First-principles data

the reaction Mo(cyclo[CCHCHCHCH])(CO)2(NO)* → Mo(CO)2(NO)* + cyclo[CCHCHCHCH]* on Mo(110); r²SCAN+rVV10//rev-vdW-DF2 (remark: the same calculation in rev-vdW-DF2 missed its lab check; a ligand is bound by another atom than usual; the barrier may be far too high, as the path may not begin at the reactant's lowest pose; DFT didn't follow the whole path); activation energy from the adsorbed reactant: 3.03 eV
reaction Ru(tmm)(CO)2* → Ru(CO)2* + tmm* on Ru(0001) precovered with 9.8 O per nm², 1.02 nm² cell, tmm: trimethylenemethane; rev-vdW-DF2 (remark: this method missed its lab check on clean surfaces' barriers; the layer rearranges into a higher form than its reference, and a lower one may exist; the barrier may be too low, as DFT didn't follow the whole path; DFT didn't follow the whole path); activation energy from the adsorbed reactant: 3.29 eV; E_a,rev (from separately adsorbed products): 3.82 eV; ΔE_TS relative to the clean surface (gas-phase reference for both): 4.28 eV